At the MACE-MPA-0 (machine-learned potential) level, TaLaN₂O (space group No. 69) shows a formation enthalpy of -2.04 eV per atom.
At the HISS level, Ni₄W(101) surface (space group No. 87) (6.0 Å slab) (remark: doubtful: it includes the strain energy of another functional's geometry) shows a γ_surf of 3.19 J/m^2.
At the rVV10 level, neutral Se_S in ordered GaSe₀.₇₅S₀.₂₅ (space group No. 12) (relative to the pure elements, supercell of 32 atoms) shows an energy of formation of 0.36 eV.
At the EAM (force field) level, Cu₆NiPt (space group No. 12) shows a K0 of 148 GPa.
At the PET-OMAD-S (machine-learned potential) level, Pd7Cu4Ga (space group P-3m1) shows a K0 of 173 GPa.
According to r2SCAN, Sn_Pb in Pb₃Zr₅ (space group No. 193) (1 out of 12) has a cell parameter a of 8.611 Å, a unit-cell edge length c of 5.867 Å, a doped-site bond distance d_avg, averaged over the 11 nearest neighbours of 3.111 Å and a per-atom volume change ΔV/V0 of -0.310 %.
At the r2SCAN+rVV10 level, neutral V_Bi in BiFe₂NaO₆ (space group No. 146) (40-atom supercell) shows a M_tot per cell of 29 μB and a largest atomic spin magnetic moment of 3.173 μB.
At the r2SCAN level, neutral Nb_W in WNb₂TaP₄ (space group No. 25) (32-atom supercell) shows an average outward breathing displacement of the defect's nearest neighbours of 0.029 Å and a largest displacement of a host atom of 0.031 Å.